Simulation summary

Li2GeSe2Te [#44] (-1.5% equibiaxial strain in (001)) was studied in SevenNet-0 (machine-learned potential), where its volume per atom equals 26.0 Å³ per atom.
Within GAM, HgCu2SiS4 [#121] is found to have a volume per atom of 20.6 Å³ per atom.
Al3PSb2 [#119] (+1% equibiaxial strain in (110)) was studied in vdW-DF-C09, where its E(ε) − E(0) equals 1.476 meV/atom and its average in-plane normal stress (+ tensile, − compressive) equals 0.883 GPa.
TaMoSe4 [#187] was studied in vdW-DF-C09, where its volume per atom equals 21.2 Å³ per atom.
NdHI2 [#194] (cell parameters taken from LaHI2) was studied in rVV10, where its total magnetic moment per atom equals 0.75 μ_B/atom.
Within HISS, NiGe2 [Pnnm] is found to have a volume per atom of 14.9 Å³ per atom.
Within HSE06, CdPbSSe [P-6m2] is found to have a theoretical lowest direct band-gap energy E_dir of 1.158 eV.
Au2Mg2Ba [#139] was studied in WC, where its density of electronic states g(E) within roughly 0.2 eV on either side of the Fermi level equals 0.471 states/eV per atom.
Pt2CdZnMg2O8 [#44] (-1% strain applied along the [010] axis) was studied in PBEsol, where its E(ε) − E(0) equals 0.786 meV/atom and its uniaxial stress σ (positive in tension) equals -2.140 GPa.
Within PET-OMat-S (machine-learned potential), W2TiCN2 [#156] is found to have an elastic stiffness c44 of 153.7 GPa, a Poisson's ratio νH in the Hill approximation of 0.250, a polycrystalline longitudinal elastic wave velocity vl of 6.822 km s⁻¹, a polycrystalline transverse sound velocity of 3.941 km s⁻¹ and an elastic Debye temperature θD of 597.9 K.
Co3V2O8 [P-1] was studied in PBEsol+SOC, where its highest spin moment of any atom equals 2.566 μ_B and its largest single-atom μ_orb (magnitude) equals 0.197 μ_B.
Within PBEsol, Pb6HgSTe6 [R3m] is found to have a volume per atom of 31.3 Å³ per atom.
Within B3PW91, h-BN [#194] is found to have a theoretical energy band gap of 5.85 eV. In the lab, BN (P63/mmc) shows a band gap of 5.9 eV (h-BN, approximate).
CdAuNi2 [#123] (+1% strain applied along the [100] axis) was studied in LDA, where its density of electronic states g(E) within roughly 0.2 eV on either side of the Fermi level equals 0.646 states/eV per atom, its average band velocity magnitude at EF equals 3.800 10⁵ m/s, its E(ε) − E(0) equals 0.304 meV/atom and its uniaxial stress σ (positive in tension) equals 0.721 GPa.
Within PET-MAD-S 1.6 (machine-learned potential), AlAgSTe [#9] is found to have a volume per atom of 25.6 Å³ per atom.
Au2Nb2Sr [#139] was studied in r2SCAN, where its density of electronic states g(E) within roughly 0.2 eV on either side of the Fermi level equals 0.989 states/eV per atom.